Simulation summary

## ClMg<sub>2</sub>P in R3m, biaxial ε<sub>∥</sub> = +1.2%, (0001) plane
PBE results
lowest optical phonon at the zone centre (negative if imaginary): 71.76 cm⁻¹

## CaCu5-type Co<sub>5</sub>Y, uniaxially strained by -2.25% along [0001]
PBEsol results
net magnetic moment: 1.14 μB per atom
experimental value: unstrained Co5Y (P6/mmm): saturation moment per atom 1.35 μB

## Ga<sub>5</sub>InN<sub>6</sub> in Cm, biaxial ε<sub>∥</sub> = -0.5%, (001) plane
PBEsol results
volume: 11.9 Å³ per atom

## Al<sub>5</sub>As<sub>6</sub>In in P3m1
PET-OMAD-S+D3(BJ) (machine-learned potential) results
volume: 23.0 Å³ per atom